Simulation summary

Cu2PS4 (No. 121), substitutional As impurity at the P site (As_P), 1/8 substitution by MS0 (remark: doubtful: it includes the strain energy of another functional's geometry) → substitution energy 1.03 eV
EuIrPt (No. 74) by r2SCAN meta-GGA → formation energy -0.85 eV/atom
K2TeSe3 (No. 14) by r2SCAN+D3(BJ) (remark: doubtful: it includes the strain energy of another functional's geometry) → formation energy -0.84 eV/atom
Ti3V3Pt2 (R32) by DFT (PBEsol) → longitudinal speed of sound in a polycrystal 5.916 km/s, transverse speed of sound in a polycrystal 3.263 km/s, elastic Debye temperature 445.2 K
Sn3Si2 (No. 74) by PET-OMAD-S (machine-learned potential) → formation energy 0.13 eV/atom
Sb2Se3 (C2/m) by r2SCAN+D3(BJ) → shear modulus (Hill average) 22.00 GPa, Young's modulus (Hill average) 54.65 GPa, Poisson's ratio (Hill average) 0.242
Ca2PtAs2 (No. 12), (110)-oriented surface, 7.9 Å thick by DFT-LDA → calculated band gap 0.00 eV
TiNb5 (No. 65), (100)-oriented surface, 6.9 Å thick by HSEsol → work function 4.80 eV
CuAu2Te4 (C2/m), (110) surface, 7.9 Å film by DFT-LDA → work function 5.13 eV
Nb3Co8Al (No. 47) by r2SCAN meta-GGA (remark: doubtful) → calculated band gap 0.00 eV
Cs2CrHg2Br4 (No. 139), substitutional Al impurity at the Hg site (Al_Hg), 1/8 substitution by HSE06 hybrid DFT (remark: doubtful) → calculated widest gap near the Fermi level 0.487 eV, calculated gap between filled and empty levels 0.487 eV
La6PSb5 (No. 12), (010)-oriented surface, 13.5 Å thick by HSE06 hybrid DFT (remark: doubtful: it includes the strain energy of another functional's geometry) → surface energy 0.96 J/m2
barium molybdate(VI) (No. 11), (001)-oriented surface, 14.9 Å thick by r2SCAN meta-GGA → electron affinity 1.55 eV
Cd8S4SeTe3 (Pm), O substituting for S (site 2 of 4), 1 in 8 by MACE-MPA-0 (machine-learned potential) → substitution energy -0.39 eV
stannite-type Cu2CdSiTe4, substitutional Hf impurity at the Cd site (Hf_Cd), 1/4 substitution by r2SCAN+rVV10 (remark: doubtful) → net spin moment of the cell 0.184 μB, largest spin moment on one atom 0.103 μB
Mn2Rh3Si (No. 65) by r2SCAN meta-GGA → net magnetic moment 1.54 μB/atom
Hf3Ru4Fe (No. 123), neutral Hf on the Fe site (Hf_Fe), supercell of 32 atoms by OFR2 → density of states within about 0.4 eV of the Fermi level 0.338 states/eV per atom, spin polarisation near the Fermi level 4.34 %, net spin moment of the cell 13.13 μB, largest spin moment on one atom 3.240 μB
TiPt12Sn3 (P4/mmm), neutral Pt vacancy (site 4 of 5), 32-atom cell by r2SCAN meta-GGA → mean outward shift of the defect site's first shell of neighbours -0.044 Å, largest shift of a host atom 0.147 Å
SrAlNbO5 (No. 15) by SevenNet-0 (machine-learned potential) → shear modulus (Hill average) 52.28 GPa, Young's modulus (Hill average) 134.9 GPa, Poisson's ratio (Hill average) 0.290, longitudinal speed of sound in a polycrystal 6.393 km/s, transverse speed of sound in a polycrystal 3.476 km/s, elastic Debye temperature 481.4 K
FeCo2NiSe6 (No. 146) by TM → density of states within about 0.4 eV of the Fermi level 0.614 states/eV per atom
CsGeBrI2 (No. 1), neutral vacant Ge site (Va_Ge), supercell of 30 atoms by DFT-LDA → calculated widest gap near the Fermi level 0.912 eV, calculated gap between filled and empty levels 0.000 eV
Mg2Rh3Ge2 (No. 166), (10-11)-oriented surface, 3.6 Å thick by r2SCAN+SOC → work function 3.78 eV
MgMnBi2S4Cl2 (No. 12), (010)-oriented surface, 3.8 Å thick by r2SCAN meta-GGA (remark: not the ground state) → net magnetic moment 0.50 μB/atom
TiGeO4 (I-4m2), (100) surface, 9.3 Å film by r2SCAN meta-GGA → ionization energy 7.23 eV